r2SCAN with HSE06 band edges run on Ga7AlAs8 (F-43m), As on Ga's site, site 4a at 0 0 0, in the growth that favours it most (remark: further charges may be stable) finished: ΔHf (EF = E_VBM + Eg/2) = 1.47 eV
hybrid DFT (HSE06) run on monoclinic hafnium dioxide (#14), Ti substituting for Hf paired with Ba substituting for Hf (Ti_{Hf}–Ba_{Hf}) finished: μ_spin(q = -2) = 0 μB, μ_spin(q = -3) = 1 μB
r2SCAN+rVV10 with HSE06 band edges run on BiInSe3 (R3m), Se vacancy, site 3a at 0 0 0.82 (remark: further charges may be stable) finished: ε(2+/0) − Ev = 0.86 eV, Ec − ε(2+/0) = 0.36 eV
hybrid DFT (HSE06) run on GaP (gallium(III) phosphide), interstitial Na (Na_{i}) diffusion, charge state +1 finished: migration energy for three-dimensional diffusion = 1.12 eV
DFT (r2SCAN) run on IrAs1.5P1.5 (#204), random alloy finished: formation energy per atom = -0.59 eV/atom
hybrid DFT (HSE06) run on CaFe5O7 (Cmcm), (001) surface, ending in O over Fe, from the bulk band edges finished: ionization energy = 5.20 eV
DFT (r2SCAN) run on Sr2Rh3IrSb4 (P-4m2), (100) surface, ending in SrRh2Sb2 over SrRhIrSb2 and, on the other side, ending in SrRhIrSb2 over SrRh2Sb2 finished: average surface energy = 0.76 J m-2, directionally averaged mean tensile surface stress f = 1.9 N/m
r2SCAN+rVV10 with HSE06 band edges run on MgSnAsP (#24), interstitial H atom (H_{i}), at the chemical potential limit most favorable to the defect finished: formation energy in the +1 charge state with the Fermi level at the valence band maximum = 0.47 eV, formation energy in the -1 charge state with the Fermi level at the valence band maximum = 2.95 eV
r2SCAN+rVV10 with HSE06 band edges run on BiIn2GaS6 (P21/m), Mg on Ga's site, in the growth that favours it most finished: formation energy in the -1 charge state with the Fermi level at the valence band maximum = 1.98 eV
DFT (r2SCAN) run on La6FeCoIn2 (I4mm), (001) surface, ending in La2In2 over Fe finished: electron work function = 2.85 eV
DFT (r2SCAN) run on Sr3Pt4Al4 (#217), (211)-oriented surface, terminated by 2 Al over Sr2Al finished: electron work function = 3.51 eV
r2SCAN with HSE06 band edges run on β-ZnP2 (P21/c), S on P's site, site 4e at 0.38 0.57 0.72, in the growth that favours it most finished: formation energy in the +1 charge state with the Fermi level at the valence band maximum = 1.11 eV, formation energy in the 0 charge state with the Fermi level at the valence band maximum = 1.68 eV, formation energy in the -1 charge state with the Fermi level at the valence band maximum = 2.74 eV
r2SCAN with HSE06 band edges run on ZnCN2 (zinc cyanamide) (#122), Cu substituting for Zn (Cu_{Zn}), reservoirs: phases into which the host would decompose finished: formation energy in the +1 charge state with the Fermi level at the valence band maximum = 2.00 eV, formation energy in the 0 charge state with the Fermi level at the valence band maximum = 2.58 eV, formation energy in the -1 charge state with the Fermi level at the valence band maximum = 4.79 eV, formation energy in the -3 charge state with the Fermi level at the valence band maximum = 15.45 eV
r2SCAN with HSE06 band edges run on perovskite calcium zirconium sulfide (#62), Zr-on-Ca antisite (Zr_{Ca}), at the chemical potential limit most favorable to the defect (remark: further charges may be stable) finished: ΔHf (EF = E_VBM + Eg/2) = -0.91 eV
RPA+ on HSE06's orbitals run on 4H-silicon carbide, interstitial Ga (Ga_{i}) diffusion, charge state +3 (remark: this method missed its lab check) finished: hopping barrier within the (0 0 1) plane = 1.62 eV
DFT (r2SCAN) run on NpBe13 (#226), (100)-oriented surface, terminated by Np over 2 Be finished: electron work function = 2.36 eV